Mg on Si's site next to S on O's site in alpha-quartz SiO2 (space group P3221) (charge +2, C1 symmetry, local vibrational mode: the only one, mainly a stretch of O-S, in a phonon gap) was studied in r²SCAN (remark: its lab check passed, but had no case like this; may lie within the host's longitudinal optical band), where its harmonic vibrational wavenumber equals 901 cm^-1 and its harmonic wavenumber ω for the ³⁴S-labeled defect (³⁴S replacing its own ³²S) equals 897 cm^-1.
A loss peak (mostly the Si-H stretch of SiH bonded to three Si) in the infrared difference spectrum (after less before, reacting groups only, field normal to the surface, 20 cm-1 line width) of the step H2O(g) → OH* + H* (at two bonded surface atoms (bare Si and bare Si)) on otherwise H-covered Si(110) (1.3 nm² cell) was studied in r2SCAN+rVV10 (remark: the product may have lower forms), where its ω_harm equals 2133 cm^-1.
Within HSE06 at r2SCAN's lattice, a Fe-on-Ga substitution neighboring a B-on-Ga substitution in alpha-gallium(III) nitride (charge 0, C1 symmetry, local vibrational mode: the highest of 7) (remark: may lie within the host's longitudinal optical band) is found to have a harmonic vibrational wavenumber of 778 cm^-1.
Within PBEsol at r2SCAN's lattice, a Si-site vacancy neighboring a P-on-Si substitution in zircon-type ZrSiO4 (charge 0, Cs symmetry, local vibrational mode: the highest of 2, mainly a stretch of O-O) (remark: its lab check passed, but had no case like this) is found to have a harmonic vibrational wavenumber of 1219 cm^-1.